DFT results

Crystal, Space group, Case, Method, Electronic band gap from r²SCAN with its own on-site U and no intersite V [eV]
RbCuCl3, I4/mcm, element: Cu, r2SCAN+U (U by linear response), 1.68
NiAg3F6, P2_1/c, element: Ni, r2SCAN+U (U by linear response), 0.54